Ag2 Sc1 Sn1 in #194 by DFT (r2SCAN) => calculated density 7.71 g/cc, formation energy with respect to competing phases 128 meV atom⁻¹, energy of cohesion 3.50 eV/atom, total density of states (TDOS) at E_F 0.51 per eV per atom
Cr1 H7 K3 in #42 by DFT (r2SCAN) => maximum local magnetic moment 1.50 Bohr magnetons, saturation magnetization 0.00 T, min(E_non-FM) − E_FM -4 meV per magnetic atom